loss of one Cl atom from adsorbed MoO2Cl2 to the Mo(110) surface, leaving MoO2Cl* and Cl*, at a NH precoverage of 7.1 per nm², slab cell with a surface area of 1.12 nm²; r2SCAN+rVV10//rev-vdW-DF2 (remark: the same calculation in rev-vdW-DF2 missed its lab check on clean surfaces' barriers; the layer has a lower arrangement that the search missed; the layer rearranges into a higher form than its reference, and a lower one may exist; the search may have missed a lower arrangement of the layer); apparent activation energy relative to the gas-phase reactant: -4.58 eV; difference in gas-referenced transition-state energy between the covered and clean surfaces (covered − clean): 0.47 eV